Simulation summary

DFT-r2SCAN run on Pd2GeSb (P2_1/c, No. 14) finished: 4d-projected local density of states at the Fermi level per eV per palladium atom = 0.22, 4s-projected local density of states at the Fermi level per eV per germanium atom = 0.079, 4p-projected local density of states at the Fermi level per eV per germanium atom = 0.36, 5s-projected local density of states at the Fermi level per eV per antimony atom = 0.081, 5p-projected local density of states at the Fermi level per eV per antimony atom = 0.42
DFT-r2SCAN run on Al3VSc2 (R-3m, No. 166) finished: 3d-projected local density of states at the Fermi level per eV per scandium atom = 0.79, 3d-projected local density of states at the Fermi level per eV per vanadium atom = 0.67, 3p-projected local density of states at the Fermi level per eV per aluminum atom = 0.19